DFT results

## RhSb3 (space group Im-3), +2.4% biaxial strain in the (001) plane
revTPSS results
elastic strain energy: 18.04 meV/atom
average in-plane stress (tensile positive): 4.662 GPa

## orthorhombic LiCH3O3 (space group Pna2_1)
PBE+D3(BJ) results
frequency of the lowest Γ-point optical mode (negative values denote imaginary frequencies): 50.38 cm-1

## rhombohedral Co2AgCu2 (space group R-3m)
vdW-DF results
total magnetic moment per atom: 0.63 μ_B/atom

## orthorhombic InAlAsSb (space group Pmm2), +1% biaxial strain in the (001) plane
PET-MAD-S 1.6 (machine-learned potential) results
remark: without LO-TO splitting
maximum zone-center phonon frequency (no LO-TO splitting): 322 cm-1

## trigonal Ag2Ga2Se3Te (space group P3m1)
rev-vdW-DF2 results
calculated band-gap energy: 0.00 eV

## tetragonal W3MoO12 (space group P4mm), +1.6% biaxial strain in the (001) plane
DFT-PBE results
average in-plane stress (tensile positive): 6.638 GPa

## orthorhombic SrCaCr4O8 (space group Immm)
DFT-r2SCAN results
total magnetic moment per atom: 0.86 μ_B/atom

## monoclinic Mn2Rh2SbAs3 (space group Pm)
MACE-MPA-0 (machine-learned potential) results
bulk modulus B0: 66 GPa

## tetragonal Mg4AlNbO8 (space group I-4), +2.25% shear strain between [001] and [100]
DFT-PBE results
⟨dNN⟩: 1.862 Å
minimum first-shell distance around Nb: 1.859 Å
distance from niobium to the furthest atom in its first coordination sphere: 1.864 Å

## Ni (nickel), at 3 GPa
DFT-PBEsol results
a-axis lattice constant: 3.447 Å
calculated density: 9.520 g/cc
⟨dNN⟩: 2.437 Å
minimum first-shell distance around Ni: 2.437 Å
distance from nickel to the furthest atom in its first coordination sphere: 2.437 Å
change in cell volume: -1.370 %
experiment: Ni (Fm-3m) at ambient pressure: a = 3.52 Å; Ni (fcc, Fm-3m) at ambient pressure: density 8.9 g/cm³ (298 K)

## trigonal InAlPAs (space group P3m1), -1% biaxial strain in the (0001) plane
GW (G₀W₀@PBE) results
calculated band-gap energy: 1.98 eV

## wurtzite CdSe (space group P63mc)
PET-OMat-S (machine-learned potential) results
frequency of the lowest Γ-point optical mode (negative values denote imaginary frequencies): 37.30 cm-1

## trigonal Mg4GeSiO8 (space group P3m1)
DFT-r2SCAN results
remark: doubtful: the differences between the cells may be largely numerical noise or rounding
average electron effective mass: 0.44 m_e

## hexagonal Ti12BCSi4 (space group P-62m), +1.6% biaxial strain in the (0001) plane
SevenNet-l3i5 (machine-learned potential) results
elastic strain energy: 5.466 meV/atom
average in-plane stress (tensile positive): 3.692 GPa

## rhombohedral Ti2CN (space group R-3m)
DFT-PBE results
formation energy: -1.35 eV per atom

## rock-salt BaTe (space group Fm-3m)
DFT-PBE results
isotropic Poisson ratio (VRH): 0.255
polycrystalline P-wave velocity: 3.198 km/s
speed of sound (shear waves, polycrystal): 1.833 km/s
θD^el: 171.1 K

## SnSi7C8 (space group R3m), +3% biaxial strain in the (0001) plane, other dimensions held
GFN1-xTB (tight binding) results
calculated band-gap energy: 1.91 eV

## Mn2AsPS6, free-standing 2D crystal
DFT-r2SCAN results
a-axis lattice constant: 6.162 Å
⟨dNN⟩: 2.246 Å
thickness t measured between outermost atomic centres: 3.062 Å
minimum first-shell distance around Mn: 2.407 Å
distance from manganese to the furthest atom in its first coordination sphere: 2.595 Å

## orthorhombic BaRbFe4As4 (space group Cmmm), no spin
DFT-r2SCAN results
density of states at the Fermi level: 0.827 states/eV per atom

## hexagonal WMoS4 (space group P-6m2), +1.5% biaxial strain in the (0001) plane
PET-OMAD-S+D3(BJ) (machine-learned potential) results
elastic strain energy: 6.999 meV/atom
average in-plane stress (tensile positive): 4.434 GPa

## antiperovskite Co3ZnC
DFT-PBEsol results
N(E) within ~0.2 eV of EF: 0.796 states/eV per atom
spin polarization near EF: -51.88 %
largest local spin magnetic moment μ_spin: 0.362 μ_B

## Mg4SiGe (space group P4/mmm), -1.5% uniaxial strain along [100]
DFT-PBE results
mean atomic volume: 21.5 Å³ per atom

## monoclinic PtNi3Ti2Si2 (space group Pm)
DFT-PBE results
minimum first-shell distance around Pt: 2.443 Å
distance from platinum to the furthest atom in its first coordination sphere: 2.898 Å

## Cu9InSnSb (space group P4mm)
MACE-MPA-0 (machine-learned potential) results
mean atomic volume: 14.5 Å³ per atom

## monoclinic GeSi6C (space group Pm), +1% biaxial strain in the (010) plane
PET-OMat-S (machine-learned potential) results
mean atomic volume: 18.2 Å³ per atom

## EuGe2 (space group P6/mmm), +2% biaxial strain in the (0001) plane
DFT (LDA) results
remark: doubtful
N(E) within ~0.2 eV of EF: 0.820 states/eV per atom
spin polarization near EF: 51.76 %

## ZrSi4C3Ge2 (space group P3m1)
r²SCAN+rVV10 results
N(E) within ~0.2 eV of EF: 0.276 states/eV per atom

## CsRbPb2Cl6 (space group P4/mmm)
DFT-PBE results
average electron effective mass: 0.28 m_e

## Sc2InAlO6 (space group P-6m2)
DFT-HSE06 results
calculated direct band gap: 4.301 eV

## L10 PdZn (space group P4/mmm)
PBE+SOC results
N(E) within ~0.2 eV of EF: 0.209 states/eV per atom
average Fermi velocity: 11.44 10⁵ m/s

## FeCl2 (iron dichloride), free-standing 2D crystal, on the lattice of FeBr2
DFT-r2SCAN results
N(E) within ~0.2 eV of EF: 1.042 states/eV per atom
spin polarization near EF: -100 %
largest local spin magnetic moment μ_spin: 3.637 μ_B

## monoclinic AuCuPd (space group P2/m), +3.6% shear strain between [100] and [010]
DFT-PBE results
remark: doubtful: it includes the strain energy of another functional's geometry
elastic strain energy: 5.293 meV/atom